Relaxed structures from a DFT study of these cases:
- dichlorobis(cyclopentadienyl)hafnium adsorbed on bare cubic TaN(100), distorted
- the reaction HfCp2Cl2 → Hf(C5H5)2Cl* + Cl* (HfCp2Cl2 = dichlorobis(cyclopentadienyl)hafnium) on bare cubic TaN(100), distorted
- the reaction HfCp2Cl2 → Hf(C5H5)Cl2* + C5H5* (HfCp2Cl2 = dichlorobis(cyclopentadienyl)hafnium) on bare cubic TaN(100), distorted
- the reaction HfCp2Cl2 → C10H9Cl2Hf* + H* (by C-H scission, with the H going to the surface's N; HfCp2Cl2 = dichlorobis(cyclopentadienyl)hafnium) on bare cubic TaN(100), distorted

They can include metastable forms and reference structures, such as a clean host or a free molecule. Learned potentials proposed many of the starting structures, and made any amorphous part.

A slab (C10Cl2H10HfN48Ta48), relaxed in r2SCAN+rVV10 with the first 32 atoms held:
119
Lattice="12.4087 0 0 0 12.4087 0 0 0 25" pbc="T T F"
N 0 0 6
N 3.102 0 6
N 6.204 0 6
N 9.306 0 6
Ta 1.551 1.551 6
Ta 4.653 1.551 6
Ta 7.755 1.551 6
Ta 10.858 1.551 6
N 0 3.102 6
N 3.102 3.102 6
N 6.204 3.102 6
N 9.306 3.102 6
Ta 1.551 4.653 6
Ta 4.653 4.653 6
Ta 7.755 4.653 6
Ta 10.858 4.653 6
N 0 6.204 6
N 3.102 6.204 6
N 6.204 6.204 6
N 9.306 6.204 6
Ta 1.551 7.755 6
Ta 4.653 7.755 6
Ta 7.755 7.755 6
Ta 10.858 7.755 6
N 0 9.306 6
N 3.102 9.306 6
N 6.204 9.306 6
N 9.306 9.306 6
Ta 1.551 10.858 6
Ta 4.653 10.858 6
Ta 7.755 10.858 6
Ta 10.858 10.858 6
N 4.697 1.386 8.105
N 10.88 1.381 8.1
N 1.557 1.739 8.137
N 7.729 1.732 8.123
N 1.529 4.472 8.136
N 7.744 4.473 8.134
N 4.694 4.835 8.098
N 10.924 4.802 8.122
N 4.702 7.589 8.105
N 10.9 7.591 8.093
N 7.744 7.923 8.149
N 1.533 7.954 8.126
N 1.526 10.691 8.131
N 7.74 10.662 8.141
N 4.692 11.027 8.099
N 10.9 11.028 8.101
Ta 6.38 12.394 8.133
Ta 0.171 0.024 8.152
Ta 3.02 0.006 8.217
Ta 3.243 3.106 8.195
Ta 6.02 3.111 8.15
Ta 9.444 3.116 8.199
Ta 12.241 3.078 8.16
Ta 0.178 6.217 8.15
Ta 3.023 6.212 8.209
Ta 6.397 6.191 8.151
Ta 9.256 6.198 8.239
Ta 3.236 9.314 8.189
Ta 6.025 9.31 8.162
Ta 9.451 9.295 8.213
Ta 12.223 9.314 8.15
Ta 9.219 12.4 8.212
Ta 1.677 1.444 10.242
Ta 7.886 1.442 10.229
Ta 10.753 1.436 10.216
Ta 4.539 1.469 10.22
Ta 4.537 4.731 10.214
Ta 1.697 4.753 10.237
Ta 1.678 7.657 10.232
Ta 4.533 7.683 10.218
Ta 4.543 10.937 10.217
Ta 10.746 10.941 10.22
Ta 1.68 10.955 10.238
Ta 7.877 10.969 10.242
N 6.19 3.097 10.271
N 12.386 3.106 10.275
Ta 7.836 4.737 10.32
Ta 10.697 4.793 10.285
Ta 7.903 7.641 10.258
Ta 10.77 7.702 10.316
N 0.005 9.314 10.262
N 6.193 9.294 10.307
N 6.223 0.006 10.425
N 0.041 6.186 10.399
N 6.201 6.235 10.39
N 0.026 12.398 10.448
N 9.307 3.079 10.486
N 9.255 9.332 10.526
N 3.082 3.097 10.553
N 3.079 9.31 10.551
N 3.117 -0.001 10.929
N 3.118 6.21 10.927
N 9.315 12.405 10.94
N 9.275 6.238 11.257
H 11.677 3.838 12.234
Cl 7.4 4.435 12.804
Cl 11.17 8.031 12.795
H 6.442 7.348 12.977
H 8.439 9.16 13.038
C 11.194 4.293 13.1
Hf 9.36 6.154 13.399
H 9.499 2.909 13.489
H 0.197 5.927 13.629
C 7.205 7.444 13.739
C 10.126 3.715 13.833
C 8.241 8.395 13.776
C 11.765 5.312 13.906
C 7.338 6.608 14.881
C 9.021 8.146 14.936
C 10.011 4.396 15.056
C 11.035 5.389 15.102
H 6.698 5.777 15.13
H 9.897 8.698 15.234
C 8.436 7.068 15.63
H 9.286 4.186 15.827
H 11.231 6.07 15.915
H 8.79 6.644 16.556

A slab (C10Cl2H10HfN48Ta48), relaxed in r2SCAN+rVV10 with the first 32 atoms held:
119
Lattice="12.4087 0 0 0 12.4087 0 0 0 25" pbc="T T F"
N 0 0 6
N 3.102 0 6
N 6.204 0 6
N 9.306 0 6
Ta 1.551 1.551 6
Ta 4.653 1.551 6
Ta 7.755 1.551 6
Ta 10.858 1.551 6
N 0 3.102 6
N 3.102 3.102 6
N 6.204 3.102 6
N 9.306 3.102 6
Ta 1.551 4.653 6
Ta 4.653 4.653 6
Ta 7.755 4.653 6
Ta 10.858 4.653 6
N 0 6.204 6
N 3.102 6.204 6
N 6.204 6.204 6
N 9.306 6.204 6
Ta 1.551 7.755 6
Ta 4.653 7.755 6
Ta 7.755 7.755 6
Ta 10.858 7.755 6
N 0 9.306 6
N 3.102 9.306 6
N 6.204 9.306 6
N 9.306 9.306 6
Ta 1.551 10.858 6
Ta 4.653 10.858 6
Ta 7.755 10.858 6
Ta 10.858 10.858 6
N 4.615 1.36 8.099
N 10.844 1.391 8.146
N 1.583 1.744 8.094
N 7.782 1.713 8.133
Ta 9.451 3.127 8.103
N 1.596 4.468 8.106
N 7.752 4.494 8.145
N 4.591 4.821 8.126
N 10.864 4.841 8.144
Ta 9.163 6.195 8.126
N 4.606 7.57 8.094
N 10.843 7.602 8.136
N 1.602 7.955 8.093
Ta 3.327 9.315 8.149
Ta 9.44 9.333 8.115
N 1.596 10.684 8.098
N 7.748 10.684 8.15
N 4.611 11.047 8.103
N 10.872 11.032 8.149
Ta 9.178 12.386 8.111
Ta 0.152 0.008 8.205
Ta 2.893 0.013 8.16
Ta 3.312 3.082 8.158
Ta 6.053 3.109 8.192
Ta 12.319 3.108 8.232
Ta 0.153 6.214 8.191
Ta 2.888 6.21 8.166
N 7.761 7.911 8.153
Ta 6.051 9.293 8.211
Ta 12.327 9.314 8.232
Ta 6.297 12.406 8.233
Ta 6.272 6.206 8.252
Ta 7.626 1.429 10.232
Ta 4.767 1.455 10.217
Ta 1.438 1.616 10.216
Ta 10.985 1.664 10.239
Ta 10.992 4.54 10.238
Ta 1.43 4.572 10.22
Ta 1.427 7.83 10.216
Ta 10.991 7.871 10.231
Ta 10.983 10.747 10.241
Ta 1.428 10.794 10.218
Ta 4.772 10.952 10.221
Ta 7.626 10.985 10.246
N 3.146 3.121 10.338
N 9.32 3.094 10.299
Ta 4.817 4.801 10.25
Ta 7.664 4.752 10.324
N 3.056 6.189 10.345
N 9.32 6.226 10.326
Ta 7.61 7.616 10.279
Ta 4.754 7.693 10.314
N 3.115 9.322 10.297
N 9.314 9.302 10.333
N 9.302 0.004 10.353
N 3.062 12.407 10.386
N 6.213 3.086 10.485
N 12.377 6.203 10.55
N 6.256 9.331 10.52
N 12.372 0.005 10.561
N 6.184 0.003 10.938
N 0.032 3.095 10.907
N 0.031 9.312 10.907
N 6.212 6.213 11.26
H 8.652 8.473 12.383
Cl 8.106 4.438 12.808
H 3.375 4.993 12.827
Cl 4.302 7.972 12.794
H 5.421 3.231 12.946
C 8.125 8.078 13.248
Hf 6.256 6.255 13.418
H 6.418 9.481 13.456
C 4.11 4.904 13.617
C 5.166 3.977 13.687
H 9.47 6.445 13.931
C 7.007 8.68 13.873
C 8.615 7.072 14.119
C 4.167 5.72 14.78
C 5.885 4.224 14.887
H 3.494 6.528 15.013
C 6.778 8.022 15.096
H 6.76 3.687 15.215
C 7.789 7.03 15.252
C 5.238 5.272 15.572
H 5.989 8.251 15.796
H 7.911 6.368 16.096
H 5.534 5.686 16.524

A slab (C10Cl2H10HfN48Ta48), relaxed in r2SCAN+rVV10 with the first 32 atoms held:
119
Lattice="12.4087 0 0 0 12.4087 0 0 0 25" pbc="T T F"
N 0 0 6
N 3.102 0 6
N 6.204 0 6
N 9.306 0 6
Ta 1.551 1.551 6
Ta 4.653 1.551 6
Ta 7.755 1.551 6
Ta 10.858 1.551 6
N 0 3.102 6
N 3.102 3.102 6
N 6.204 3.102 6
N 9.306 3.102 6
Ta 1.551 4.653 6
Ta 4.653 4.653 6
Ta 7.755 4.653 6
Ta 10.858 4.653 6
N 0 6.204 6
N 3.102 6.204 6
N 6.204 6.204 6
N 9.306 6.204 6
Ta 1.551 7.755 6
Ta 4.653 7.755 6
Ta 7.755 7.755 6
Ta 10.858 7.755 6
N 0 9.306 6
N 3.102 9.306 6
N 6.204 9.306 6
N 9.306 9.306 6
Ta 1.551 10.858 6
Ta 4.653 10.858 6
Ta 7.755 10.858 6
Ta 10.858 10.858 6
N 4.588 1.369 8.102
N 10.833 1.381 8.146
N 1.605 1.743 8.101
N 7.78 1.702 8.135
Ta 9.455 3.12 8.113
N 1.591 4.476 8.1
N 7.749 4.469 8.114
N 10.871 4.827 8.137
N 4.668 4.855 8.08
Ta 9.168 6.177 8.13
N 4.657 7.543 8.1
N 10.844 7.586 8.143
N 1.606 7.928 8.111
N 7.776 7.916 8.124
Ta 3.312 9.281 8.146
Ta 9.455 9.315 8.116
N 1.599 10.665 8.105
N 4.592 11.031 8.108
N 10.864 11.026 8.14
Ta 9.16 12.377 8.114
Ta 0.143 0.003 8.191
Ta 2.877 -0.001 8.157
Ta 3.32 3.132 8.161
Ta 6.056 3.101 8.221
Ta 12.327 3.099 8.228
Ta 0.157 6.21 8.191
Ta 2.917 6.195 8.162
Ta 6.064 9.299 8.213
Ta 12.33 9.302 8.232
N 7.754 10.671 8.158
Ta 6.281 12.393 8.224
Ta 6.343 6.174 8.3
Ta 4.78 1.438 10.221
Ta 7.628 1.409 10.241
Ta 1.436 1.629 10.221
Ta 10.99 1.658 10.243
Ta 10.99 4.534 10.237
Ta 1.423 4.573 10.219
Ta 7.676 7.669 10.214
Ta 1.43 7.833 10.226
Ta 4.731 7.8 10.199
Ta 10.988 7.862 10.242
Ta 10.983 10.738 10.241
Ta 1.442 10.771 10.225
Ta 4.779 10.927 10.233
N 3.114 3.059 10.35
N 9.33 3.084 10.326
Ta 4.722 4.62 10.276
Ta 7.68 4.749 10.295
N 3.063 6.209 10.327
N 9.341 6.218 10.335
Ta 7.63 10.957 10.256
N 9.303 12.396 10.349
N 3.138 9.322 10.405
N 9.317 9.305 10.363
N 3.07 12.399 10.358
N 6.259 3.057 10.5
N 12.389 6.206 10.544
N 12.38 12.399 10.545
N 6.118 6.241 10.638
N 6.25 9.305 10.602
N 0.024 3.094 10.924
N 0.021 9.307 10.927
N 6.189 12.398 10.964
Cl 4.415 4.394 12.838
Cl 8.004 4.674 12.862
H 4.62 7.321 13.325
H 7.279 7.563 13.329
H 6.394 1.828 13.813
C 5.272 7.154 14.171
C 6.668 7.275 14.173
Hf 6.172 4.836 14.572
C 6.352 2.389 14.736
H 4.164 2.504 15.156
H 8.5 2.821 15.16
C 5.174 2.749 15.443
C 7.464 2.916 15.446
C 4.858 6.699 15.451
C 7.153 6.897 15.454
H 3.839 6.526 15.764
H 8.185 6.905 15.77
C 6.024 6.572 16.254
C 5.556 3.51 16.568
C 6.972 3.614 16.569
H 4.887 3.945 17.295
H 7.57 4.141 17.298
H 6.047 6.29 17.295

A slab (C10Cl2H10HfN48Ta48), relaxed in r2SCAN+rVV10 with the first 32 atoms held:
119
Lattice="12.4087 0 0 0 12.4087 0 0 0 25" pbc="T T F"
N 0 0 6
N 3.102 0 6
N 6.204 0 6
N 9.306 0 6
Ta 1.551 1.551 6
Ta 4.653 1.551 6
Ta 7.755 1.551 6
Ta 10.858 1.551 6
N 0 3.102 6
N 3.102 3.102 6
N 6.204 3.102 6
N 9.306 3.102 6
Ta 1.551 4.653 6
Ta 4.653 4.653 6
Ta 7.755 4.653 6
Ta 10.858 4.653 6
N 0 6.204 6
N 3.102 6.204 6
N 6.204 6.204 6
N 9.306 6.204 6
Ta 1.551 7.755 6
Ta 4.653 7.755 6
Ta 7.755 7.755 6
Ta 10.858 7.755 6
N 0 9.306 6
N 3.102 9.306 6
N 6.204 9.306 6
N 9.306 9.306 6
Ta 1.551 10.858 6
Ta 4.653 10.858 6
Ta 7.755 10.858 6
Ta 10.858 10.858 6
N 4.587 1.375 8.101
N 10.833 1.387 8.144
N 1.606 1.75 8.105
N 7.781 1.709 8.136
Ta 9.455 3.127 8.112
N 1.59 4.481 8.1
N 7.748 4.476 8.113
N 10.871 4.833 8.14
N 4.67 4.862 8.081
Ta 9.168 6.183 8.13
N 4.655 7.55 8.098
N 10.843 7.592 8.14
N 1.608 7.934 8.113
N 7.778 7.923 8.124
Ta 3.312 9.29 8.144
Ta 9.457 9.322 8.115
N 1.599 10.671 8.104
N 4.594 11.039 8.109
N 10.865 11.033 8.143
Ta 9.161 12.383 8.114
Ta 0.144 0.009 8.191
Ta 2.877 0.005 8.157
Ta 3.32 3.14 8.161
Ta 6.056 3.107 8.219
Ta 12.327 3.104 8.227
Ta 0.157 6.216 8.191
Ta 2.916 6.201 8.162
Ta 6.065 9.306 8.212
Ta 12.331 9.307 8.231
N 7.755 10.678 8.155
Ta 6.282 12.401 8.223
Ta 6.343 6.183 8.298
Ta 4.781 1.448 10.219
Ta 7.629 1.419 10.241
Ta 1.437 1.638 10.222
Ta 10.99 1.669 10.242
Ta 10.992 4.542 10.238
Ta 1.425 4.581 10.219
Ta 7.679 7.683 10.211
Ta 1.429 7.841 10.227
Ta 4.73 7.813 10.198
Ta 10.99 7.871 10.242
Ta 10.984 10.747 10.242
Ta 1.442 10.778 10.224
Ta 4.779 10.937 10.232
N 3.116 3.07 10.349
N 9.33 3.094 10.325
Ta 4.727 4.635 10.276
Ta 7.679 4.762 10.294
N 3.064 6.22 10.327
N 9.341 6.229 10.334
Ta 7.63 10.968 10.254
N 9.303 12.406 10.348
N 3.071 0 10.357
N 3.138 9.332 10.405
N 9.318 9.315 10.363
N 12.38 0 10.544
N 6.259 3.068 10.499
N 12.39 6.213 10.543
N 6.122 6.259 10.637
N 6.251 9.317 10.604
N 0.025 3.103 10.927
N 0.021 9.316 10.929
N 6.189 -0.001 10.963
Cl 4.418 4.408 12.837
Cl 8.005 4.699 12.861
H 7.221 7.596 13.286
H 4.565 7.329 13.354
H 6.241 1.847 13.822
C 6.637 7.304 14.147
C 5.241 7.173 14.183
Hf 6.173 4.863 14.571
C 6.272 2.413 14.743
H 8.454 2.751 15.045
H 4.114 2.627 15.278
C 7.441 2.889 15.389
C 7.158 6.936 15.416
C 5.148 2.832 15.507
C 4.865 6.72 15.476
H 8.198 6.955 15.705
H 3.857 6.541 15.817
C 6.054 6.606 16.248
C 7.044 3.618 16.53
C 5.627 3.577 16.607
H 7.704 4.122 17.22
H 6.109 6.331 17.289
H 5.019 4.041 17.368

A slab (C10Cl2H10HfN48Ta48), relaxed in r2SCAN+rVV10 with the first 32 atoms held:
119
Lattice="12.4087 0 0 0 12.4087 0 0 0 25" pbc="T T F"
N 0 0 6
N 3.102 0 6
N 6.204 0 6
N 9.306 0 6
Ta 1.551 1.551 6
Ta 4.653 1.551 6
Ta 7.755 1.551 6
Ta 10.858 1.551 6
N 0 3.102 6
N 3.102 3.102 6
N 6.204 3.102 6
N 9.306 3.102 6
Ta 1.551 4.653 6
Ta 4.653 4.653 6
Ta 7.755 4.653 6
Ta 10.858 4.653 6
N 0 6.204 6
N 3.102 6.204 6
N 6.204 6.204 6
N 9.306 6.204 6
Ta 1.551 7.755 6
Ta 4.653 7.755 6
Ta 7.755 7.755 6
Ta 10.858 7.755 6
N 0 9.306 6
N 3.102 9.306 6
N 6.204 9.306 6
N 9.306 9.306 6
Ta 1.551 10.858 6
Ta 4.653 10.858 6
Ta 7.755 10.858 6
Ta 10.858 10.858 6
Ta 9.174 0.008 8.11
N 4.612 1.362 8.104
N 10.859 1.378 8.145
N 1.595 1.727 8.097
N 7.762 1.723 8.149
Ta 3.326 3.093 8.15
Ta 9.447 3.091 8.116
N 1.599 4.456 8.094
N 7.76 4.493 8.149
N 4.605 4.837 8.094
N 10.847 4.817 8.14
Ta 9.161 6.209 8.123
N 4.591 7.581 8.126
N 10.857 7.576 8.141
N 1.594 7.944 8.102
N 7.757 7.914 8.147
Ta 9.448 9.295 8.104
N 1.582 10.669 8.095
N 7.77 10.69 8.134
N 4.617 11.045 8.099
N 10.851 11.022 8.148
Ta 6.299 0.003 8.232
Ta 6.05 3.111 8.206
Ta 12.323 3.099 8.231
Ta 0.151 6.198 8.194
Ta 2.89 6.201 8.172
Ta 3.314 9.323 8.157
Ta 6.05 9.292 8.201
Ta 12.318 9.306 8.233
Ta 0.15 12.404 8.205
Ta 2.894 12.398 8.159
Ta 6.266 6.206 8.252
Ta 7.632 1.427 10.245
Ta 4.777 1.456 10.222
Ta 1.428 1.615 10.217
Ta 10.979 1.663 10.239
Ta 10.983 4.538 10.238
Ta 1.424 4.582 10.217
Ta 1.424 7.825 10.216
Ta 10.987 7.867 10.234
Ta 10.981 10.75 10.239
Ta 1.435 10.803 10.215
Ta 4.773 10.963 10.217
Ta 7.629 10.978 10.235
N 3.115 3.088 10.295
N 9.311 3.11 10.347
Ta 4.754 4.711 10.313
Ta 7.617 4.783 10.255
N 9.321 6.182 10.323
Ta 4.824 7.609 10.281
Ta 7.666 7.654 10.325
N 3.134 9.297 10.317
N 9.317 9.316 10.301
N 3.061 0.005 10.385
N 3.054 6.216 10.354
N 9.304 12.406 10.355
N 6.261 3.078 10.514
N 6.216 9.324 10.493
N 12.372 6.205 10.556
N 12.369 12.407 10.566
N 0.029 3.098 10.902
N 0.034 9.314 10.889
N 6.192 12.406 10.941
N 6.234 6.167 11.255
H 3.86 8.55 12.276
Cl 4.341 4.389 12.796
Cl 8.133 7.939 12.806
H 9.066 5.004 12.933
H 7.044 3.22 13.013
C 4.344 8.104 13.143
Hf 6.168 6.237 13.407
H 6.051 9.48 13.499
C 8.311 4.915 13.704
H 2.934 6.477 13.697
C 7.263 3.977 13.753
C 5.427 8.677 13.856
C 3.781 7.089 13.959
C 6.503 4.232 14.925
C 8.207 5.747 14.853
H 8.862 6.567 15.097
C 4.531 7.01 15.143
C 5.56 7.996 15.077
H 5.623 3.691 15.231
C 7.114 5.298 15.615
H 6.3 8.202 15.836
H 4.346 6.33 15.961
H 6.779 5.722 16.55

A slab (C10Cl2H10HfN48Ta48), relaxed in r2SCAN+rVV10 with the first 32 atoms held:
119
Lattice="12.4087 0 0 0 12.4087 0 0 0 25" pbc="T T F"
N 0 0 6
N 3.102 0 6
N 6.204 0 6
N 9.306 0 6
Ta 1.551 1.551 6
Ta 4.653 1.551 6
Ta 7.755 1.551 6
Ta 10.858 1.551 6
N 0 3.102 6
N 3.102 3.102 6
N 6.204 3.102 6
N 9.306 3.102 6
Ta 1.551 4.653 6
Ta 4.653 4.653 6
Ta 7.755 4.653 6
Ta 10.858 4.653 6
N 0 6.204 6
N 3.102 6.204 6
N 6.204 6.204 6
N 9.306 6.204 6
Ta 1.551 7.755 6
Ta 4.653 7.755 6
Ta 7.755 7.755 6
Ta 10.858 7.755 6
N 0 9.306 6
N 3.102 9.306 6
N 6.204 9.306 6
N 9.306 9.306 6
Ta 1.551 10.858 6
Ta 4.653 10.858 6
Ta 7.755 10.858 6
Ta 10.858 10.858 6
N 4.585 1.37 8.102
N 10.83 1.388 8.145
N 1.606 1.746 8.102
N 7.781 1.703 8.135
Ta 9.451 3.13 8.114
N 1.588 4.478 8.101
N 7.741 4.47 8.113
N 10.878 4.829 8.139
N 4.669 4.857 8.08
Ta 9.172 6.171 8.13
N 4.655 7.544 8.098
N 10.84 7.589 8.142
N 1.609 7.932 8.111
N 7.782 7.915 8.123
Ta 3.314 9.284 8.146
Ta 9.456 9.322 8.115
N 1.598 10.668 8.105
N 4.594 11.033 8.108
N 10.867 11.031 8.142
Ta 9.162 12.377 8.113
Ta 0.144 0.007 8.191
Ta 2.877 0.002 8.157
Ta 3.32 3.135 8.161
Ta 6.054 3.101 8.218
Ta 12.327 3.101 8.231
Ta 0.158 6.214 8.19
Ta 2.915 6.197 8.161
Ta 6.065 9.299 8.212
Ta 12.33 9.305 8.23
N 7.752 10.674 8.156
Ta 6.281 12.396 8.226
Ta 6.344 6.176 8.298
Ta 4.78 1.44 10.22
Ta 7.627 1.412 10.241
Ta 1.436 1.632 10.222
Ta 10.988 1.663 10.243
Ta 10.989 4.537 10.239
Ta 1.423 4.576 10.22
Ta 7.678 7.672 10.212
Ta 1.428 7.837 10.226
Ta 4.731 7.801 10.197
Ta 10.99 7.866 10.241
Ta 10.984 10.74 10.242
Ta 1.44 10.771 10.226
Ta 4.779 10.932 10.232
N 3.116 3.063 10.348
N 9.328 3.087 10.327
Ta 4.726 4.628 10.275
Ta 7.68 4.754 10.295
N 3.063 6.214 10.327
N 9.342 6.223 10.336
Ta 7.63 10.962 10.255
N 9.303 12.399 10.348
N 3.138 9.324 10.403
N 9.318 9.308 10.361
N 3.071 12.401 10.357
N 6.257 3.06 10.498
N 12.389 6.208 10.543
N 12.38 12.403 10.544
N 6.122 6.248 10.64
N 6.252 9.309 10.597
N 0.024 3.098 10.924
N 0.021 9.31 10.932
N 6.189 12.401 10.964
Cl 4.414 4.398 12.836
Cl 7.999 4.688 12.864
H 4.599 7.334 13.279
H 7.258 7.592 13.283
H 6.405 1.86 13.856
C 5.252 7.184 14.128
C 6.648 7.312 14.13
Hf 6.164 4.876 14.568
C 6.355 2.434 14.77
H 4.164 2.543 15.174
H 8.498 2.884 15.2
C 4.838 6.746 15.415
C 7.133 6.956 15.417
C 5.171 2.797 15.465
C 7.46 2.978 15.478
H 3.82 6.574 15.729
H 8.164 6.975 15.734
C 6.004 6.638 16.221
C 5.542 3.578 16.58
C 6.958 3.69 16.588
H 4.866 4.02 17.296
H 7.548 4.232 17.311
H 6.027 6.374 17.266

A slab (C10Cl2H10HfN48Ta48), relaxed in r2SCAN+rVV10 with the first 32 atoms held:
119
Lattice="12.4087 0 0 0 12.4087 0 0 0 25" pbc="T T F"
N 0 0 6
N 3.102 0 6
N 6.204 0 6
N 9.306 0 6
Ta 1.551 1.551 6
Ta 4.653 1.551 6
Ta 7.755 1.551 6
Ta 10.858 1.551 6
N 0 3.102 6
N 3.102 3.102 6
N 6.204 3.102 6
N 9.306 3.102 6
Ta 1.551 4.653 6
Ta 4.653 4.653 6
Ta 7.755 4.653 6
Ta 10.858 4.653 6
N 0 6.204 6
N 3.102 6.204 6
N 6.204 6.204 6
N 9.306 6.204 6
Ta 1.551 7.755 6
Ta 4.653 7.755 6
Ta 7.755 7.755 6
Ta 10.858 7.755 6
N 0 9.306 6
N 3.102 9.306 6
N 6.204 9.306 6
N 9.306 9.306 6
Ta 1.551 10.858 6
Ta 4.653 10.858 6
Ta 7.755 10.858 6
Ta 10.858 10.858 6
N 4.628 1.376 8.106
N 10.836 1.385 8.128
N 7.776 1.711 8.13
N 1.527 1.761 8.093
Ta 9.454 3.132 8.12
N 1.556 4.451 8.112
N 7.756 4.487 8.119
N 4.582 4.813 8.113
N 10.857 4.845 8.13
Ta 9.166 6.188 8.132
N 4.605 7.555 8.091
N 10.844 7.61 8.128
N 7.769 7.908 8.141
N 1.604 7.952 8.092
Ta 9.448 9.338 8.113
N 1.617 10.694 8.1
N 7.739 10.674 8.141
N 4.612 11.043 8.105
Ta 9.162 12.379 8.108
Ta 0.147 0.009 8.218
Ta 2.91 0.035 8.15
Ta 3.287 3.077 8.156
Ta 6.05 3.115 8.195
Ta 0.143 6.207 8.212
Ta 2.888 6.198 8.155
Ta 6.264 6.192 8.233
Ta 3.334 9.304 8.151
Ta 6.054 9.282 8.212
Ta 12.332 9.323 8.225
N 10.869 11.038 8.155
Ta 6.296 12.405 8.231
Ta 12.245 3.132 8.276
Ta 7.638 1.438 10.229
Ta 1.509 1.489 10.191
Ta 4.782 1.451 10.217
Ta 10.952 1.654 10.219
Ta 1.441 4.681 10.203
Ta 1.422 7.84 10.212
Ta 10.979 7.884 10.23
Ta 1.427 10.785 10.221
Ta 10.985 10.763 10.247
Ta 4.764 10.965 10.225
Ta 7.633 10.985 10.239
N 3.142 3.111 10.306
N 9.269 3.083 10.305
Ta 4.801 4.775 10.264
Ta 7.641 4.779 10.28
N 9.294 6.225 10.341
Ta 7.594 7.638 10.271
Ta 4.736 7.685 10.32
N 3.112 9.326 10.3
N 9.312 9.321 10.331
N 9.304 0.003 10.359
Ta 10.944 4.539 10.382
N 3.046 6.204 10.364
N 3.074 12.388 10.435
N 6.23 3.092 10.487
N 12.364 6.232 10.525
N 6.236 9.339 10.511
N 12.371 0.005 10.594
N 0.14 3.052 10.599
N 6.202 0.002 10.942
N 0.024 9.312 10.914
N 6.242 6.173 11.148
H 8.547 8.495 12.211
H 4.08 3.786 12.274
Cl 10.884 4.33 12.806
Cl 4.322 7.916 12.827
H 6.583 3.058 13.025
C 8.081 7.945 13.027
C 4.671 4.229 13.076
H 9.394 6.133 13.222
Hf 6.22 6.222 13.282
C 5.946 3.761 13.536
C 8.619 6.765 13.63
H 6.571 9.41 13.743
C 7.152 8.52 13.929
H 3.161 5.549 14.042
C 4.113 5.045 14.096
C 6.151 4.302 14.823
C 8.017 6.637 14.9
C 7.093 7.711 15.076
C 5.02 5.102 15.164
H 7 4.097 15.453
H 8.256 5.882 15.629
H 6.476 7.89 15.944
H 4.882 5.651 16.083

A slab (C10Cl2H10HfN48Ta48), relaxed in r2SCAN+rVV10 with the first 32 atoms held:
119
Lattice="12.4087 0 0 0 12.4087 0 0 0 25" pbc="T T F"
N 0 0 6
N 3.102 0 6
N 6.204 0 6
N 9.306 0 6
Ta 1.551 1.551 6
Ta 4.653 1.551 6
Ta 7.755 1.551 6
Ta 10.858 1.551 6
N 0 3.102 6
N 3.102 3.102 6
N 6.204 3.102 6
N 9.306 3.102 6
Ta 1.551 4.653 6
Ta 4.653 4.653 6
Ta 7.755 4.653 6
Ta 10.858 4.653 6
N 0 6.204 6
N 3.102 6.204 6
N 6.204 6.204 6
N 9.306 6.204 6
Ta 1.551 7.755 6
Ta 4.653 7.755 6
Ta 7.755 7.755 6
Ta 10.858 7.755 6
N 0 9.306 6
N 3.102 9.306 6
N 6.204 9.306 6
N 9.306 9.306 6
Ta 1.551 10.858 6
Ta 4.653 10.858 6
Ta 7.755 10.858 6
Ta 10.858 10.858 6
Ta 2.911 0.002 8.128
N 4.615 1.365 8.101
N 10.848 1.378 8.13
N 1.559 1.745 8.129
N 7.766 1.708 8.122
Ta 9.457 3.095 8.129
N 1.578 4.447 8.087
N 7.752 4.474 8.148
N 4.604 4.81 8.073
N 10.843 4.831 8.09
Ta 9.118 6.185 8.113
N 4.608 7.571 8.096
N 10.826 7.575 8.101
N 7.766 7.918 8.13
N 1.575 7.953 8.074
Ta 9.46 9.324 8.128
N 1.559 10.664 8.124
N 7.748 10.672 8.139
N 4.608 11.026 8.106
N 10.868 11.024 8.119
Ta 9.157 12.39 8.122
Ta 0.128 0.003 8.242
Ta 3.309 3.099 8.173
Ta 6.054 3.117 8.208
Ta 0.178 6.208 8.173
Ta 2.917 6.2 8.166
Ta 3.3 9.297 8.174
Ta 6.045 9.281 8.218
Ta 6.287 12.395 8.225
Ta 12.289 3.114 8.264
Ta 6.243 6.181 8.271
Ta 12.286 9.277 8.27
Ta 7.648 1.427 10.226
Ta 1.471 1.483 10.231
Ta 4.764 1.451 10.221
Ta 10.946 1.539 10.223
Ta 10.912 4.532 10.191
Ta 7.634 7.651 10.245
Ta 10.934 7.855 10.216
Ta 1.469 10.933 10.225
Ta 4.779 10.932 10.227
Ta 10.938 10.864 10.213
Ta 7.652 10.957 10.239
N 3.133 3.104 10.327
N 9.3 3.063 10.338
Ta 1.412 4.73 10.267
Ta 7.627 4.737 10.333
N 9.291 6.217 10.301
N 12.253 6.197 10.322
Ta 1.427 7.677 10.294
Ta 4.746 7.697 10.332
N 3.107 9.305 10.308
Ta 4.746 4.715 10.403
N 3.069 6.196 10.356
N 9.305 9.318 10.364
N 3.087 12.4 10.444
N 9.313 12.403 10.427
N 6.233 3.037 10.491
N 6.263 9.331 10.525
N 0.05 3.056 10.625
N 0.057 9.362 10.598
N 12.384 0 10.752
N 6.2 12.403 10.919
N 6.33 6.339 11.154
C 1.218 5.664 12.737
C 1.159 7.11 12.689
H 2.14 5.096 12.793
Cl 8.023 4.626 12.875
H 2.012 7.745 12.915
Cl 4.617 7.891 12.934
C 12.338 5.186 13.028
Hf 5.681 5.589 13.02
C 12.215 7.461 12.985
H 11.858 8.473 13.129
H 12.07 4.146 13.162
C 11.466 6.293 13.161
H 10.408 6.239 13.379
H 3.337 3.476 13.502
H 5.808 2.618 14.069
C 4.068 4.011 14.089
C 5.36 3.535 14.424
C 3.897 5.264 14.733
H 3.023 5.893 14.683
C 5.974 4.481 15.275
C 5.081 5.556 15.455
H 6.972 4.411 15.68
H 5.259 6.442 16.046
